crystal  space group  system  functional  remark  density of states N(E) averaged over approximately E_F ± 0.4 eV [states/eV per atom]
monoclinic Y2HfZrN4  P2/m  neutral point defect Hf_Zr, 64-site supercell  LDA  doubtful  0.264